Simulation summary

[rSCAN] Ca3Sc3Si2TaO14 [P321] (remark: doubtful: it includes the strain energy of another functional's geometry): formation energy = -3.47 eV per atom
[r²SCAN+D3(BJ)-ATM+SOC] C5H3IN2O2 [P1], at 4 GPa: theoretical smallest direct gap = 1.409 eV